Crystal & Space group & Case & Method & Result \\
\hline
Ba2CuO2Cl & R-3m & - & r²SCAN+rVV10 & bulk modulus 50 GPa \\
Mo2Si & I4/mcm & - & r²SCAN & shear modulus 129 GPa; Young's modulus 332 GPa \\
ZnRh2O4 & Fd-3m & - & r²SCAN & electronic permittivity by r2SCAN 7.14 \\
wolframite-type GaTaO4 & P2/c & (011) surface & r²SCAN & surface energy 1.16 J/m2 \\